Q: What does vdW-DF3-opt1 give for the (010) surface of GeSi2O6 (space group C2/c) (11.1 Å film)?
A: The ionization energy is 6.63 eV.